Computed values

Task: estimate the r²SCAN result for a neutral Ge-on-Ni antisite (next to 2 Ge, 4 Ni and 4 Si) in Ni3GeSi2 (P21/m) (24-atom cell).
Answer: mean density of states in a window of roughly ±0.4 eV centred on E_F 0.343 states/eV per atom

Q: What does rVV10 give for Sb at the Se position (site 3 of 4) in monoclinic HfZr2TaSe8 (P2/m) (1-in-16 replacement)?
A: The mean density of states in a window of roughly ±0.4 eV centred on E_F is 0.304 states/eV per atom.

Q: What does r²SCAN give for hexagonal Ag3Sn (P6_3/mmc)?
A: The mean density of states in a window of roughly ±0.4 eV centred on E_F is 0.253 states/eV per atom.

Task: estimate the vdW-DF-cx result for Bi at the Pb position (site 2 of 2) in monoclinic Pb6Se5 (C2/m) (1-in-18 replacement) (remark: doubtful: the cells may differ in a second way, such as a distortion that only some of them made, so their differences needn't come from the stated change).
Answer: mean density of states in a window of roughly ±0.4 eV centred on E_F 0.246 states/eV per atom

Q: What does optB88-vdW give for SrAu2ZnSn (I-4m2)?
A: The mean density of states in a window of roughly ±0.4 eV centred on E_F is 0.455 states/eV per atom.

Q: What does mBEEF give for Si at the P position (site 1 of 3) in tetragonal In8P3Sb5 (P4mm) (1-in-6 replacement)?
A: The mean density of states in a window of roughly ±0.4 eV centred on E_F is 0.392 states/eV per atom.

Task: estimate the HSE06 result for As at the Ge position in trigonal GaGeSb (P-3m1) (1-in-8 replacement).
Answer: mean density of states in a window of roughly ±0.4 eV centred on E_F 0.108 states/eV per atom

Q: What does r²SCAN give for orthorhombic NbVMoSi2 (Cmmm)?
A: The mean density of states in a window of roughly ±0.4 eV centred on E_F is 0.658 states/eV per atom and the excess enthalpy over a mechanical mixture of P4/mbm Nb2MoSi2 and P4/mbm V2MoSi2 is 19.17 meV/atom.

Q: What does GGA-PBEsol give for Pd at the Cu position in cubic Au3Cu (Pm-3m) (with 25% palladium)?
A: The mean density of states in a window of roughly ±0.4 eV centred on E_F is 0.307 states/eV per atom.

Q: What does r²SCAN give for tetragonal CaPtAuAl2 (P4/nmm)?
A: The mean density of states in a window of roughly ±0.4 eV centred on E_F is 0.478 states/eV per atom.

Q: What does GGA-PBEsol give for Ga at the Sn position (site 3 of 3) in monoclinic Sn4S4Se3Te (Cm) (1-in-8 replacement)?
A: The mean density of states in a window of roughly ±0.4 eV centred on E_F is 0.293 states/eV per atom.

Task: estimate the rVV10 result for the neutral Ta self-interstitial in orthorhombic Ta2NbMoSe8 (Imm2) (supercell of 24 atoms) (remark: doubtful: the cells may differ in a second way, such as a distortion that only some of them made, so their differences needn't come from the stated change).
Answer: mean density of states in a window of roughly ±0.4 eV centred on E_F 0.475 states/eV per atom

Q: What does r²SCAN+rVV10 give for P at the N position in rhombohedral Co3GaN (R-3m) (1-in-7 replacement)?
A: The mean density of states in a window of roughly ±0.4 eV centred on E_F is 0.535 states/eV per atom, the spin polarization ratio near the Fermi energy is -36.04 %, the total magnetic moment per cell is 20.01 Bohr magnetons and the maximum site-projected spin moment is 1.225 Bohr magnetons.

Task: estimate the r²SCAN result for a neutral vacancy on the Mg sublattice in orthorhombic MgIr2Sn2 (Pmmn) (supercell of 30 atoms).
Answer: mean density of states in a window of roughly ±0.4 eV centred on E_F 0.395 states/eV per atom

Task: estimate the rVV10 result for neutral interstitial Li in monoclinic NbW3Se6Te2 (Pm) (supercell of 24 atoms) (remark: doubtful: the cells may differ in a second way, such as a distortion that only some of them made, so their differences needn't come from the stated change).
Answer: mean density of states in a window of roughly ±0.4 eV centred on E_F 0.230 states/eV per atom

Task: estimate the GGA-PBEsol result for Ru at the Fe position (next to 8 Fe) in tetragonal MnFe6Co (I4/mmm) (1-in-24 replacement).
Answer: mean density of states in a window of roughly ±0.4 eV centred on E_F 1.059 states/eV per atom, spin polarization ratio near the Fermi energy 28.50 %, total magnetic moment per cell 64.82 Bohr magnetons and maximum site-projected spin moment 2.264 Bohr magnetons

Task: estimate the HSE06 result for Si at the Ge position in trigonal Hf3GeCN (P-3m1) (1-in-6 replacement).
Answer: mean density of states in a window of roughly ±0.4 eV centred on E_F 0.249 states/eV per atom

Q: What does HSE03 give for Zr at the Y position in tetragonal Y2Pt9Sb (P4/mmm) (1-in-4 replacement)?
A: The mean density of states in a window of roughly ±0.4 eV centred on E_F is 0.358 states/eV per atom.

Q: What does GGA-PBEsol give for triclinic LaYRu2Pb2Si2 (P-1)?
A: The mean density of states in a window of roughly ±0.4 eV centred on E_F is 0.427 states/eV per atom and the excess enthalpy over a mechanical mixture of P21/m LaRuPbSi and P21/m YRuPbSi is 6.308 meV/atom.

Q: What does BEEF-vdW give for Pb at the Al position (site 2 of 3) in tetragonal Ti4MoAl3 (P4/mmm) (1-in-12 replacement)?
A: The mean density of states in a window of roughly ±0.4 eV centred on E_F is 0.819 states/eV per atom.

Q: What does rMS-RPBEl give for Sn substituting for Sb in Sr2Pd4P3Sb (P-4m2) (1 in 4)?
A: The mean density of states in a window of roughly ±0.4 eV centred on E_F is 0.491 states/eV per atom.

Task: estimate the GGA-PBEsol result for tetragonal Ba2In7Al (P-4m2).
Answer: mean density of states in a window of roughly ±0.4 eV centred on E_F 0.307 states/eV per atom

Q: What does HSE06 give for Ag substituting for Cu in Ti4Cu2O (Fd-3m) (1 in 8)?
A: The mean density of states in a window of roughly ±0.4 eV centred on E_F is 0.339 states/eV per atom, the spin polarization ratio near the Fermi energy is -9.67 %, the total magnetic moment per cell is 10.45 Bohr magnetons and the maximum site-projected spin moment is 0.505 Bohr magnetons.

Task: estimate the GGA-PBEsol result for a neutral vacancy on the Cu sublattice in hexagonal Nb2CuZn3 (P6_3/mmc) (supercell of 36 atoms).
Answer: mean density of states in a window of roughly ±0.4 eV centred on E_F 0.864 states/eV per atom